Calculated properties

compound	space group	method	remark	result
L21 Au<sub>2</sub>InZr	-	r2SCAN meta-GGA	-	bulk modulus B 139 GPa
PmCmV<sub>2</sub>O<sub>8</sub>	I-4m2	r2SCAN meta-GGA	4f levels left out	energy above hull (E<sub>hull</sub>) 0.0 meV per atom; calculated density 6.04 g/cc; net moment of the non-4f electrons 7 μB per formula unit
F<sub>6</sub>MnW	R-3	r2SCAN+U	-	electric field gradient V<sub>zz</sub> at Mn -0.91 ×10²¹ V/m²; electric field gradient asymmetry η at the manganese nucleus 0.00; Mn quadrupolar coupling constant C<sub>Q</sub> (absolute value) 7.25 MHz; highest Mn NQR frequency 2.17 MHz; electric field gradient V<sub>zz</sub> at W 32.1 ×10²¹ V/m²; electric field gradient asymmetry η at the tungsten nucleus 0.00
RbS<sub>2</sub>SeSn	P-1	r2SCAN+rVV10	-	electric field gradient V<sub>zz</sub> at Se -27.3 ×10²¹ V/m²; electric field gradient asymmetry η at the selenium nucleus 0.84
AsCd<sub>4</sub>ITe<sub>2</sub>	I-42m	r2SCAN+rVV10	-	electron occupation of the 5s subshell per tellurium atom 1.9; occupied Te 5s band centre relative to the VBM -10.77 eV; electron occupation of the 5p subshell per tellurium atom 5.1; occupied Te 5p band centre relative to the VBM -1.98 eV; electron occupation of the 5p subshell per iodine atom 5.6; occupied I 5p band centre relative to the VBM -2.88 eV
Zr3NbN4	R-3m	r2SCAN meta-GGA	-	T<sub>vis</sub> of a 10 nm film 52 %; hyperbolic bandwidth 0.00 eV; average interband contribution to Im(ε) in the 800–2500 nm range 34
BiCoVO5	P-1	r2SCAN+U	-	hole effective mass along a direction 15° from [1−11] 2.4 mₑ; hole effective mass along a direction 11° from [111] 3.6 mₑ; hole effective mass along a direction 14° from [10−1] 7.4 mₑ
Cs<sub>2</sub>Na<sub>2</sub>PuS<sub>4</sub>	C2/m	r2SCAN+rVV10	-	electron occupation of the 5p subshell per cesium atom 5.9; occupied Cs 5p band centre relative to the VBM -8.04 eV; electron occupation of the 6d subshell per plutonium atom 2.3; electron occupation of the 5f subshell per plutonium atom 5.0; occupied Pu 5f band centre relative to the VBM -1.06 eV; electron occupation of the 3p subshell per sulfur atom 4.9
Co<sub>7</sub>Na<sub>4</sub>O<sub>24</sub>P<sub>6</sub>	Cm	r2SCAN+U shifted to the HSE06 gap	-	long-wavelength index of refraction 1.68; ε<sub>∞</sub> 2.83; optical constant n at 589 nm 1.70; long-wavelength birefringence 0.031; optical anisotropy Δn (589 nm) 0.032; Abbe coefficient 53
V2CoAl	I4/mmm	r2SCAN meta-GGA	-	mean atomic volume 12.6 Å3/atom
As<sub>2</sub>GeY<sub>4</sub>	I-42d	r2SCAN meta-GGA	-	nearest-neighbour Y–As distance 2.87 Å; nearest-neighbour Y–Ge distance 2.88 Å
C-type chromium(III) metaphosphate	-	r2SCAN+U	-	paramagnetic Curie–Weiss temperature 3.6 K